Compound	Symmetry	Case	Method	Remark	Isotropic ⁹¹Zr HFCC [MHz]
monoclinic ZrO2	P21/c	Al on Zr's site next to Ta on Zr's site, charge +1, spin 1/2, about C1 symmetry, nucleus: Zr with 7 O at 2.04 to 2.36 Å, 2.36 Å from the atom with the most spin	DFT-HSE06	a lower, rearranged state exists; the isotropic part is numerically unsure by about 3 MHz; the isotropic part lacks core polarization	8.72